First-principles data

- triclinic C₂₀H₁₄ClNO₂ (space group No. 2): r²SCAN+rVV10 computed least direct gap 2.34 eV
- orthorhombic TaNb₂Si₆ (space group No. 21): r²SCAN field gradient Vzz (Ta) 6.94 ×10²¹ V/m², field gradient's asymmetry (Ta) 0.73, quadrupole coupling size (Ta) 532 MHz, highest NQR line (Ta) 108 MHz, field gradient Vzz (Nb) -2.55 ×10²¹ V/m², field gradient's asymmetry (Nb) 0.99
- monoclinic NaLiYCl₅ (space group No. 15): r²SCAN+rVV10 volume 25.9 Å³/atom
- monoclinic LaCoIn (space group No. 12): r²SCAN states at the Fermi level per eV per atom of its element (La 5d) 0.28, states at the Fermi level per eV per atom of its element (La 4f) 0.052, states at the Fermi level per eV per atom of its element (Co 3d) 0.76, states at the Fermi level per eV per atom of its element (In 5s) 0.017, states at the Fermi level per eV per atom of its element (In 5p) 0.31
- rhombohedral Hf₆IrSn (space group No. 148): r²SCAN volume 20.9 Å³/atom
- monoclinic Na₂MgRhO₄ (space group No. 10): r²SCAN plasma frequency 1.01 eV, rms Fermi velocity 0.96 ×10⁵ m/s, resistivity times mean free path 53.1 ×10⁻¹⁶ Ω m², lowest plasma frequency 0.41 eV, highest plasma frequency 1.31 eV, resistivity times mean free path along best axis 37.4 ×10⁻¹⁶ Ω m²
- tetragonal NdMnAsO (space group No. 129): HSE06 (remark: 4f levels left out) computed least direct gap 1.75 eV
- tetragonal CaLa₂SnN (space group No. 123): r²SCAN+rVV10 quadrupole coupling size (N) 1.22 MHz, highest NQR line (N) 0.914 MHz
- orthorhombic FeGe (space group No. 62): r²SCAN colour CIELAB (L*) 77, colour CIELAB (a*) 1, colour CIELAB (b*) 3, colour CIELAB (C*) 3
- Cs2MoO2S2 (space group C2/c): HSE06 computed band gap 3.07 eV
- hexagonal Ba₃Sr₃AgZn₂ (space group No. 189): r²SCAN states at the Fermi level 0.80 per eV per atom
- monoclinic Ni₂GaP (space group No. 14): r²SCAN states at the Fermi level per eV per atom of its element (Ni 3d) 0.35, states at the Fermi level per eV per atom of its element (Ga 4s) 0.062, states at the Fermi level per eV per atom of its element (Ga 4p) 0.15, states at the Fermi level per eV per atom of its element (P 3p) 0.25